Computed values

* Sr2Au7Sb in #115: r2SCAN meta-GGA E_f -0.51 eV per atom
* C6H10N18O4 in #14: r2SCAN+SOC SOC-corrected r2SCAN band gap 2.33 eV